Simulation summary

RbH<sub>3</sub>O<sub>2</sub> in Cmc2<sub>1</sub>, No. 36, Na replacing Rb, 1 in 6; DFT-LDA (remark: doubtful: it includes the strain energy of another functional's geometry); substitution energy 0.50 eV
CuAl<sub>2</sub>AsSe<sub>2</sub> in I-4m2, No. 119; HSE12; calculated band gap 2.18 eV
Sc<sub>4</sub>Pd<sub>2</sub>NiZn in R-3m, No. 166, (11-20) slab, 4.6 Å film; HSE03; calculated band gap 0.00 eV
HfMo<sub>2</sub>O<sub>8</sub> in P-3m1, No. 164; rev-vdW-DF2; calculated band gap 3.25 eV
Ta<sub>2</sub>Ru<sub>5</sub>As in Pbam, No. 55; HSE06 hybrid DFT; density of states within about 0.4 eV of the Fermi level 0.292 states/eV per atom
Nb<sub>5</sub>Mo<sub>3</sub> in P4/mmm, No. 123, neutral Nb-site vacancy (site 2 of 3), 32-atom cell; HSE06 hybrid DFT; density of states within about 0.4 eV of the Fermi level 0.759 states/eV per atom
Ba<sub>2</sub>Cu<sub>4</sub>SnSb<sub>3</sub> in P-4m2, No. 115, neutral Cu-site vacancy (site 1 of 3), 30-atom cell; r2SCAN meta-GGA; mean outward shift of the defect site's first shell of neighbours 0.061 Å; largest shift of a host atom 0.095 Å
MgZn<sub>2</sub>SSe<sub>2</sub> in I-4m2, No. 119, neutral antisite S on the Mg sublattice, 54-atom cell; HSE06 hybrid DFT; mean outward shift of the defect site's first shell of neighbours 0.046 Å; largest shift of a host atom 0.245 Å
Pt<sub>2</sub>S<sub>2</sub>SeTe in P3m1, No. 156, neutral S-site vacancy (site 4 of 4), 36-atom cell; HSE06+D3(BJ); density of states within about 0.4 eV of the Fermi level 0.144 states/eV per atom
CsClF<sub>2</sub> in Pnnm, No. 58; r2SCAN+D3(BJ)-ATM (remark: doubtful: it relaxed to a cell whose proportions differ from the given one's by over 8%); energy of formation -1.88 eV per atom
Sc<sub>6</sub>Ru<sub>5</sub>Sn in Immm, No. 71, (001) slab, 13.5 Å film; HSE06 hybrid DFT; calculated band gap 0.00 eV
RhAs<sub>2</sub> in P2<sub>1</sub>/c, No. 14, (001) slab, 11.2 Å film; vdW-DF-cx; work function 4.87 eV
layered hexagonal MgMoN<sub>2</sub>, Pt replacing Mg, 1 in 8; GAM; substitution energy 5.74 eV
La<sub>6</sub>AlSb<sub>2</sub> in P-62m, No. 189, (10-10) slab, 22.0 Å film; PET-OMAD-S (machine-learned potential) (remark: doubtful: the cell isn't fully relaxed); surface energy 0.61 J/m²
BaZn2Al in R-3m, neutral Al-on-Zn antisite, 32-atom cell; HSE06 hybrid DFT; density of states within about 0.4 eV of the Fermi level 0.524 states/eV per atom
SrRu<sub>2</sub>O<sub>6</sub> in P-31m, No. 162, (10-11) slab, 13.5 Å film; r2SCAN meta-GGA; mean distance to the nearest neighbour 1.936 Å; distance between the film's outermost nuclei 12.66 Å; shortest distance between two atoms 1.725 Å
HfZr<sub>2</sub>N in R-3m, No. 166, (11-20) slab, 8.0 Å film; DFT (PBEsol); density of states within about 0.2 eV of the Fermi level 1.142 states/eV per atom
Ti2NbP in Cmcm; DFT (PBEsol); calculated band gap 0.00 eV
YIr<sub>4</sub>Ga<sub>6</sub> in I-42m, No. 121, (001) slab, 13.8 Å film; r2SCAN+SOC (remark: doubtful: it includes the strain energy of another functional's geometry); surface energy 1.77 J/m²
Co4NiIn5 in P4/mmm, (110) surface, 8.7 Å film; HSE12; calculated band gap 0.00 eV
ZnCo<sub>5</sub>Al<sub>3</sub>Si<sub>6</sub> in P31m, No. 157, far pair; r2SCAN meta-GGA; density of states within about 0.4 eV of the Fermi level 0.201 states/eV per atom
Ba3ZrCr2O9 in P-3m1, neutral Cr vacancy, 30-atom cell; r2SCAN meta-GGA; mean outward shift of the defect site's first shell of neighbours 0.232 Å; largest shift of a host atom 0.322 Å
MgMnIn<sub>4</sub>Se<sub>3</sub>S<sub>5</sub> in Cm, No. 8; r2SCAN meta-GGA; net moment 0.36 μB per atom
Zn<sub>2</sub>SiO<sub>5</sub> in Cm, No. 8, Al replacing Zn, 1 in 8; DFT (PBEsol); calculated widest gap near the Fermi level 1.049 eV; calculated gap between filled and empty levels 1.049 eV